{"formula": "MoOBr3 on Mo(110)", "xc": "RPBE//rev-vdW-DF2", "remark": "the same calculation in rev-vdW-DF2 missed its lab check on binding energies", "harmonic free energy of adsorption at 10 Pa and 200 °C [eV]": -2.17, "harmonic free energy of adsorption at 10 Pa and 300 °C [eV]": -1.86, "harmonic free energy of adsorption at 10 Pa and 400 °C [eV]": -1.56}